trigonal CdGa2HfO6 (11-20) surface (P-3m1, trigonal), 3.4 Å thick film; r2SCAN+D3(BJ)-ATM; IP: 6.90 eV
trigonal AuIn2SnBi (P3m1, trigonal); SevenNet-l3i5 (machine-learned potential); formation energy: -0.07 eV per atom
orthorhombic YAu3 (001) surface (Pmmn, orthorhombic), 15.3 Å thick film; hybrid DFT (HSE06); computed bandgap energy: 0.00 eV
trigonal FeCo5Pd2 (P3m1, trigonal); DFT-PBEsol; formation energy: 0.08 eV per atom